Calculated properties

At the r2SCAN+rVV10 on rescaled PBEsol geometries level, cleavage fracture on a (100) plane decorated with P_Fe substitutional defects in Fe (space group Im-3m, No. 229) (1 P per 4 primitive in-plane unit cells (planar density 3.22 × 10¹⁴ cm⁻²), electrically neutral cell, fracture plane between layers initially 1.39 Å apart) (remark: not checked against measurements) shows a rigid-block cohesive strength estimated at the separation of maximum traction in PBEsol of 31.0 GPa.

According to HISS, a defect pair of Y on the Hf site and a vacancy on the O sublattice in monoclinic HfO2 (O site with 3 Hf ligands, mean bond length 2.08 Å, net spin moment 0 μB when the charge is +1 and 1 μB when it is 0, metastable geometry at charge 0) (remark: the host also self-traps holes; such values missed their lab check) has an emission linewidth at 0 K for hole capture by the 0 charge state of 0.54 eV.

At the r²SCAN level, the 12 O atoms (those within 4 Å of the defect) at an O vacancy (charge 0; the missing O was bonded to 1 Ga and 3 Zn; nearest metals Ga at 1.6 Å, Zn at 1.6 Å, Zn at 2.1 Å, Zn at 2.4 Å and Ga at 3.4 Å) in amorphous phase of In-Ga-Zn-O with 1:3:6 cation stoichiometry (remark: not checked against measurements; a learned potential made the glass) shows a mean initial-state chemical shift in O 1s binding energy with respect to the same sites in the defect-free host of 0.03 eV.

At the HSE06 ΔSCF level, a Hf atom (bonded to 7 O at 2.04 to 2.37 Å; 5.3 Å into the amorphous HfO2 from the SiO2/HfO2 interface nearest the channel's lower face) in a stack of (001) silicon with HfO2 over a nitrogen-containing SiO2 interlayer (remark: atoms' shifts narrowly missed their lab check; one small model of the interface; a final state kept from drawing electrons into an empty level; the frozen core made Hf's shifts 21% too large in test molecules) shows a hafnium 4f binding energy minus its average over the interior of the amorphous HfO2 layer of 0.29 eV.

According to RPBE, diffusion of the interstitial C along the (011) twin boundary in C54 TiSi2 (with a the shortest axis and c the longest) (remark: not checked against measurements) has an Em along [100] of 0.86 eV, an Em along [01-1] of 0.82 eV, a lowest-direction migration energy relative to bulk of -0.02 eV and a migration barrier in the easiest direction minus the bulk's, plus the segregation energy of -0.15 eV.

According to binary-encounter-Bethe (BEB) theory on G0W0 levels//ωB97X-D3(BJ), gaseous SrI2 (name: strontium diiodide) (remark: not checked against measurements) has a total ionization cross section at an incident electron energy of 70 eV of 15.5 Å², a total ionization cross section at an incident electron energy of 100 eV of 13.8 Å², a total ionization cross section at an incident electron energy of 200 eV of 9.60 Å², a total ionization cross section at an incident electron energy of 500 eV of 5.11 Å² and a total ionization cross section at an incident electron energy of 1000 eV of 2.97 Å².

At the r2SCAN+rVV10 level, a 6-atom Mo cluster on bare monoclinic ZrO2(-111) (lowest form found, unreacted with the surface) (remark: this method missed its lab check) shows an energy per atom relative to the bulk metal of 2.28 eV, a mean adsorption energy per atom relative to free atoms (positive = exothermic) of 3.71 eV, a reaction energy for dissociation into adsorbed fragments of 4 and 2 atoms of 3.08 eV and a reaction energy for dissociation into adsorbed fragments of 3 and 3 atoms of 3.58 eV.

According to HSE, a defect pair of a substitutional Pt dopant and Li in an interstitial position in diamond cubic Si (space group Fd-3m, No. 227) (charge q = -1, electron spin 1, symmetry ≈ Cs) (remark: the ground state is unsure; sensitive to the k-mesh) has a combined contribution of all lithium atoms to the net spin magnetisation of 0.04 electrons, a combined contribution of all platinum atoms to the net spin magnetisation of 0.50 electrons and a combined contribution of all silicon atoms to the net spin magnetisation of 1.46 electrons.